Simulation summary

rhombohedral Ag3Sc3ZrS8 [No. 166], mobile electrons by HSE06 + spin-orbit coupling => thermoelectric power at 600 K and a carrier density of 1e+18 cm⁻³ -729 μV K⁻¹, thermoelectric power at 600 K and a carrier density of 1e+19 cm⁻³ -531 μV K⁻¹, thermoelectric power at 600 K and a carrier density of 1e+20 cm⁻³ -338 μV K⁻¹, thermoelectric power at 600 K and a carrier density of 1e+21 cm⁻³ -166 μV K⁻¹
tetragonal LaInOSe2 [No. 129], mobile electrons by HSE06 + spin-orbit coupling => thermoelectric power at 600 K and a carrier density of 1e+18 cm⁻³ -600 μV K⁻¹, thermoelectric power at 600 K and a carrier density of 1e+19 cm⁻³ -402 μV K⁻¹, thermoelectric power at 600 K and a carrier density of 1e+20 cm⁻³ -214 μV K⁻¹, thermoelectric power at 600 K and a carrier density of 1e+21 cm⁻³ -105 μV K⁻¹